platinum silicide (Pt2Si) (space group I4/mmm, No. 139), self-supporting film (orientation (001), thickness 0.4 nm), conduction along [010] at 300 K, 3 layers of atoms, each face ending in silicon by RPBE on rescaled r²SCAN geometries (remark: not checked against measurements) => ballistic conductance per unit width for a Fermi level shift of -0.2 eV 1.37 G₀/nm, ballistic conductance per unit width for a Fermi level shift of -0.1 eV 1.48 G₀/nm, ballistic conductance per unit width for a Fermi level shift of +0.1 eV 1.63 G₀/nm, ballistic conductance per unit width for a Fermi level shift of +0.2 eV 1.68 G₀/nm